DFT results

Compound  Symmetry  Theory  Projected density of states (PDOS) of Pr d orbitals at the Fermi energy [per eV per Pr atom]
intermetallic PrZnGa  P-6m2, No. 187  r2SCAN  0.22
Pr2Ga  P63/mmc  r2SCAN  1.46